monoclinic ZrO2, F_O-Cl_O associate, charge +2, on the O site with 3 Zr at 2.05 to 2.16 Å, atom: Zr with 5 O at 2.01 to 2.27 Å, 1 F at 2.43 Å and 1 Cl at 2.44 Å, 2.4 Å from the defect by r2SCAN → Bader charge of Zr (ground state) 2.60 e, change in the Bader charge of Zr (from the perfect crystal) -0.06 e